Simulation summary

Calculations on manganese incorporated on the gallium sublattice in wurtzite GaN [P6_3mc] (charge q = 0, 2S = 4, direction-averaged) with HSE06 (partly with r2SCAN force constants) + T-matrix and Boltzmann transport (remark: the same calculation in r2SCAN missed its lab check; leaves out scattering by the defect's spin or reorientation; from a small supercell, whose images affect the defect strongly) yield a lattice thermal conductivity at 300 K (1e17 defects/cm³) of 238 W/(m K), a lattice thermal conductivity at 300 K (1e18 defects/cm³) of 232 W/(m K), a lattice thermal conductivity at 300 K (1e19 defects/cm³) of 194 W/(m K), a lattice thermal conductivity at 300 K (1e20 defects/cm³) of 97.3 W/(m K) and a lattice thermal conductivity at 300 K (1e21 defects/cm³) of 28.5 W/(m K). Calculations on the gas-phase ligand exchange Cu(Me-amd) + SiH3N(CH3)2 → Cu(N(CH3)2) + SiH3N(C(CH3)(NCH3))(CH3) (Me-amd: N,N'-dimethylacetamidinate) with ωB97X-D3(BJ) yield a reaction entropy at 298 K and 1 bar of -7.8 J/(mol K) and a zero-point contribution to the reaction enthalpy of 1.2 kJ/mol. Calculations on substitutional Ni solute on the Ag site at a coherent (111) twin boundary in Ag [Fm-3m] with DFT (r2SCAN) (remark: this method missed its lab check) yield a change in the fault energy per 1% of sites (estimated for a dilute random solution) of 0.7 mJ/m². Calculations on the gas-phase reaction In(tBu)3 → InH(tBu)2 + Me2C=CH2 with CCSD(T)//PBE0-D3(BJ) (remark: not checked against measurements) yield an activation enthalpy at 298 K (one step) of 150.1 kJ/mol. With DFT (r2SCAN), we obtain for a Ga atom (bonded to 5 O; 3.65 Å from the defect) at an O vacancy (charge +2; the missing O was bonded to 1 In, 2 Ga and 1 Zn; nearest metals Ga at 2.3 Å, In at 2.4 Å, Ga at 2.5 Å, Ga at 2.8 Å and Zn at 2.9 Å) in amorphous InGaZnO4 (remark: not checked against measurements; a learned potential made the glass; without the cell's charged background, about 0.2 eV higher per unit of positive charge; with the core hole its sign may differ) an initial-state Ga 1s binding-energy shift (relative to its element's mean in the defect-free film) of 0.22 eV and an initial-state Ga 1s binding-energy shift (relative to the same atom without the defect) of 0.16 eV. With DFT (PBEsol), we obtain for Bi_5 on bare β-Mo2N-type tetragonal W2N(001) (most favorable adsorption geometry found, cluster unreacted with the surface) (remark: the same calculation in r2SCAN+rVV10 missed its lab check; a much lower form may have been missed; the surface is metastable, as it has a lower form) a binding energy per atom against isolated adatoms (positive if bound) of -0.49 eV, an energy to detach one atom as an isolated adatom of -0.28 eV and a binding energy per atom against free atoms (positive if bound) of 4.32 eV. With LAK + Landauer transport, we obtain for substitutional Si on Ru sites at the Σ3 (111)[1-10] STGB in CsCl-structured RuAl (segregant areal density 3.24 nm^-2) (remark: the same calculation in r2SCAN missed its lab check on pure metals' clean boundaries; may not be converged) a specific resistance added to the clean boundary's of 0.65 fΩ m², a specific resistance of 2.17 fΩ m², a mean electron reflection probability of 75.1 % and a Landauer conductance per area of 0.3454 ×10¹⁵ S/m². Calculations on the Al adatom on Al/Au-terminated fluorite AuAl2(110) (without surface reconstruction) with RPBE (remark: the same calculation in r2SCAN missed its lab check on pure metals' adatoms; this ideal face wouldn't be stable in equilibrium) yield a migration barrier (along [-110]) of 0.55 eV and a migration barrier (across [-110]) of 1.05 eV.